DFT results

When Nb3CoMo4 intermetallic (P4/mmm, tetragonal) is calculated with r2SCAN, the computed VBM–CBM gap is 0.00 eV. We ran HISS on scandium carbide (Sc3C2) (P-3m1, trigonal) and found that its computed VBM–CBM gap is 0.00 eV. When AuAlS2 (C2/c) (-1.5% biaxial strain in the (001) plane) is calculated with GW (G₀W₀@HSE06), the computed smallest direct gap is 2.140 eV. We ran PET-OMAD-S (machine-learned potential) on W2RuPt (Cmmm) (remark: without LO-TO splitting) and found that its highest Γ-point phonon frequency is 220 cm⁻¹.